Computed values

crystal & space group & theory & electron band mass [m0] \\
\hline
β-CrPO4 & Cmcm & r2SCAN+U & 2.90 \\
orthorhombic RbIn₃Br₄ & Cmmm & r2SCAN+rVV10 & 0.35 \\
CdZnTeSe & R3m & r2SCAN+rVV10 & 0.12 \\
NaCuHfS3 & Cmcm & r2SCAN meta-GGA & 0.67 \\
tetragonal KAlH₄ & I4₁/a & r2SCAN meta-GGA & 0.73 \\
orthorhombic Ca₂InCl₅ & Cmcm & r2SCAN+rVV10 & 1.40 \\
BiCuO2 & Immm & r2SCAN meta-GGA & 0.40 \\
rhombohedral CeMgPN & R3̄m & r2SCAN meta-GGA & 14.00 \\
monoclinic AsSeCl & P2₁/c & r2SCAN+rVV10 & 0.59 \\
triclinic C₂₈H₃₀N₄O₄ & P1̄ & r2SCAN+rVV10 & 2.80 \\
SnTe2S6 & C2/m & r2SCAN+rVV10 & 0.31 \\
monoclinic RbHoSnTe₃ & P2₁/m & r2SCAN+rVV10 & 0.36 \\